Calculated properties

1. CF adsorbed on β-Si3N4(0001) with 6.0 NH2 and 6.0 NH per nm², coverage 0.67 per nm², intact: r2SCAN+rVV10 (remark: at best metastable, as a reacted form is lower in r2SCAN+rVV10) adsorbate net charge from Bader analysis -0.27 e, E_vac(after adsorption) − E_vac(before adsorption) 0.57 eV, absolute Hirshfeld spin moment of the adsorbate 0.82 Bohr magnetons
2. adsorbed CH₃ on clean NiAl(110), coverage 1.08 per nm², intact: r2SCAN+rVV10 adsorbate net charge from Bader analysis -0.61 e, ΔΦ_ads -0.42 eV, absolute Hirshfeld spin moment of the adsorbate 0.00 Bohr magnetons